Calculated properties

| compound | space group | theory | effective mass of electrons in the (001) plane [mₑ] | electron mass parallel to the c-axis [mₑ] |
|---|---|---|---|---|
| tetragonal Ba3Y2O5Cl2 | I4/mmm, no. 139 | DFT (r2SCAN) | 0.53 | 1.1 |